DFT results

Q: What does RPBE-D3//r2SCAN+rVV10 give for atomic N adsorbed on bare α-MoO3(010) (coverage 0.77 per nm², reacted: NO (with O from the surface, on Mo)) (remark: not checked against measurements; other products may be lower)?
A: The adsorption energy with surface reaction, referenced to the gas-phase molecule (exothermic negative) is -3.00 eV.

Task: estimate the r2SCAN result for an O atom (bonded to 4 In; 2.36 Å from the defect) at an O vacancy (charge +2; the missing O was bonded to 4 In; nearest metals In at 2.1 Å, In at 2.4 Å, In at 2.5 Å, In at 2.6 Å and Zn at 3.7 Å) in amorphous 5:1:3 indium-gallium-zinc oxide (remark: not checked against measurements; a learned potential made the glass; without the cell's charged background, about 0.2 eV higher per unit of positive charge; with the core hole its sign may differ).
Answer: initial-state O 1s core-level binding energy shift relative to the O average in the defect-free film 0.45 eV and initial-state ΔBE(O 1s) vs. the same atom without the defect 0.21 eV

Task: estimate the rev-vdW-DF2 result for BH3 adsorbed on the Rh(111) surface precovered with 6.0 × 10^14 Cl atoms/cm² (1.01 nm² surface supercell).
Answer: d_min(B–Rh), adsorbate B to surface Rh 2.15 Å, d_min(H–Rh), adsorbate H to surface Rh 1.66 Å and maximum B–H bond distance in the adsorbate 1.44 Å

Task: estimate the r2SCAN result for an O atom (bonded to 1 In and 2 Ga; 2.66 Å from the defect) at interstitial H (charge -1; as H on metal; nearest metals Ga at 1.5 Å, In at 1.9 Å, In at 3.1 Å, Ga at 3.2 Å and Ga at 3.2 Å) in a-In-Ga-O (cation ratio In:Ga = 1:1) (remark: such values missed their lab check; a learned potential made the glass; usually not the lowest form at this charge).
Answer: C_Q(¹⁷O) 6.10 MHz and asymmetry parameter η of the electric field gradient tensor 0.35

Q: What does transition-state theory on optB88-vdW//r2SCAN+rVV10 give for tetrakis(dimethylamido)zirconium adsorbed on a full inhibitor layer of (dimethylamino)trimethylsilane (bound by SiMe3(NMe2) + H* → SiC3H9* + C2H7N; 3.0 per nm²), less one molecule per cell, on hydroxylated ZrO2(-111) in the monoclinic phase, with 4.5 bridging OH/nm² (1.33 nm² surface unit cell) (remark: not checked against measurements; with estimated vibrations)?
A: The molecular desorption activation energy from the local Arrhenius slope at 250 °C is 1.14 eV, the log10 of the rate coefficient for molecular desorption in s⁻¹ at 150 °C is 9.6 and the log10 of the rate coefficient for molecular desorption in s⁻¹ at 250 °C is 12.2.

Q: What does r2SCAN give for polar orthorhombic (Pca21) HfO2 with Al on 3.12% of the cation sites, Gd on 3.12% of the cation sites and compensating vacancies on 1.56% of the O sites (stress-free, one quasi-random Hf30AlGdO63 cell, uniform polarization reversal with oxygen crossing the cation planes, through Pbcm) (remark: not checked against measurements)?
A: The switching barrier E_b is 159.3 meV per formula unit, the energy of the switched state relative to the initial state, with the dopant sites unchanged is -1.2 meV per formula unit and the P_sp (half the switching charge along c) is 71.8 μC/cm2.

Task: estimate the harmonic transition-state theory on RPBE//rev-vdW-DF2 result for the reaction CuH* + H* → Cu* + H2* on Cu(111).
Answer: log10 of the forward rate constant in s⁻¹ at 200 °C, per site at unit coverages 6.1, log10 of the forward rate constant in s⁻¹ at 300 °C, per site at unit coverages 7.5, log10 of the forward rate constant in s⁻¹ at 400 °C, per site at unit coverages 8.4 and log10 of the reverse rate coefficient in s⁻¹ per surface site at 300 °C, for unit coverages of the reacting species 3.5

Q: What does rev-vdW-DF2//r2SCAN+rVV10 give for SiF4 adsorbed on Si0.5Ge0.5(100)-(2×1), with one H on each dimer atom (coverage 0.82 per nm², intact) (remark: not checked against measurements; one random arrangement of the alloy)?
A: The adsorbate binding energy E_b (more negative = stronger binding) is -0.19 eV.